DFT results

clean cobalt (0001) versus OH-terminated amorphous SiO2 (4.1 OH/nm²), initial uptake of tricarbonyl(trimethylenemethane)ruthenium after the inhibitor (dimethylamino)trimethylsilane (100 Pa; a layer with a one-molecule gap in each cell wherever it stays), under 10 Pa of precursor | transition-state theory on r²SCAN+rVV10 (no better than guessing on published processes) (remark: this method missed its lab check on sticking probabilities; first steps on ideal surfaces, not a film's selectivity; one patch of a glass that a learned potential made; the limits are for a further step that takes 1 s or no time; the reference surface relaxed to a lower form; the slab has a lower form; this approach missed its lab check on selectivity; uptake on Co(0001) may be too high; uptake on SiO2 is rough) | lower limit of log10 of the uptake rate on Co(0001) over that on SiO2 (250 °C) 15.7 | upper limit of log10 of the uptake rate on Co(0001) over that on SiO2 (250 °C) 17.4